crystal	symmetry	theory	result
monoclinic Ti3VO8	Cm, no. 8	PBEsol	mean Ti–neighbor distance (5 nearest neighbors) 1.916 Å
ZrHfTi2O8	Pm	LDA	mean Ti–neighbor distance (5 nearest neighbors) 1.897 Å; mean Hf–neighbor distance (5 nearest neighbors) 1.989 Å